compound	space group	method	remark	energy of mixing from Sn2Se3 and Sn2S3 in the R-3m structure [meV/atom]
ordered Sn2Se1.5S1.5	P2/m, #10	DFT-r2SCAN	doubtful: it includes the strain energy of another functional's geometry	7.521